- a free-standing (100) film of 12 cation layers cut from rock salt (Fm-3m) AlN, bare: r2SCAN+rVV10 (remark: not checked against measurements) surface stress along the cell's 2.85 Å edge (positive if tensile) 6.26 N/m, surface stress perpendicular to the cell's 2.85 Å edge (positive if tensile) 6.26 N/m, magnitude of the shear surface stress along the cell's 2.85 Å edge 0.00 N/m